Computed values

rhombohedral barium metatitanate, Mg substitutional on Ba, 1 of 9 replaced
functional: HISS+SOC
theoretical largest eigenvalue gap in the neighborhood of the Fermi level: 4.771 eV
theoretical occupied-unoccupied gap: 4.771 eV
observed: undoped BaTiO3 (phase not stated): band gap 3.41 eV (polycrystal, thermal gap extrapolated to 0 K from high-temperature redox enthalpies, high-temperature equilibrium conductivity)